Calculated properties

## AuScSi in P-6m2, #187, (10-13) slab
r²SCAN results
surface energy: 1.47 J/m2

## Cu2SeY2 in R-3m, #166, (0001) slab
r²SCAN+D4 results
surface energy: 1.11 J/m2

## K2Te3 in Cmc21, (011) surface
r²SCAN+rVV10 results
surface energy: 0.31 J/m2

## CoCuFe2 in I4/mmm, #139, (110) slab
r²SCAN results
surface energy: 2.46 J/m2

## Sr2LuBiO6 in P21/c, (010) surface
r²SCAN+rVV10 results
surface energy: 1.48 J/m2

## Pd6Te in R-3m, #166, (11-20) slab
r²SCAN results
surface energy: 1.17 J/m2

## FeMn3 in P4/mmm, #123, (110) slab
r²SCAN results
surface energy: 1.96 J/m2

## CaO6SnTi2 in Pmc2_1, #26, (100) slab
r²SCAN+rVV10 results
surface energy: 0.71 J/m2

## ordered AgInSe0.5S1.5 in C2, #5, (001) slab
r²SCAN results
surface energy: 0.40 J/m2

## BCoW in Pnma, #62, (001) slab, spin-restricted
r²SCAN results
surface energy: 3.81 J/m2

## Hf2P3Pd3 in Pnma, #62, (001) slab
r²SCAN results
surface energy: 1.08 J/m2

## Sr3Zn4 in Immm, #71, (001) slab
r²SCAN results
surface energy: 0.36 J/m2

## CuScSi in Pnma, #62, (112) slab
r²SCAN results
surface energy: 1.68 J/m2

## Ag2RuSc8 in C2/m, #12, (110) slab
r²SCAN results
surface energy: 1.19 J/m2

## Fe7Al in Im-3m, (321) surface
r²SCAN results
surface energy: 2.57 J/m2

## beta-Li3PO4 in Pmn21, (120) surface
r²SCAN+rVV10 results
surface energy: 0.72 J/m2

## NOTi6 in P-31c, #163, (10-11) slab
r²SCAN results
surface energy: 2.37 J/m2

## Ba2LaTaO6 in C2/m, (111) surface
r²SCAN results
surface energy: 0.91 J/m2

## CuMg4O5 in I4/mmm, #139, (001) slab
r²SCAN results
surface energy: 1.04 J/m2

## Mo4Nd2O15 in P-1, #2, (201) slab
r²SCAN results
surface energy: 0.53 J/m2

## NdRh2Pd4InB in P4mm, (100) surface
r²SCAN results
surface energy: 1.62 J/m2

## Hf6N2O in P-31m, #162, (21-31) slab
r²SCAN results
surface energy: 2.05 J/m2

## ordered MgGeSb0.5P1.5 in C2, #5, (100) slab
r²SCAN results
surface energy: 0.72 J/m2

## CNZr4 in Imma, #74, (101) slab
r²SCAN results
surface energy: 1.88 J/m2